1. zinc-blende gallium antimonide(110) surface, 10.8 Å thick: HSE06 hybrid DFT EA 3.7 eV [observed: electron affinity = 4.06 eV (single crystal, (110) face, photoelectric threshold minus gap)]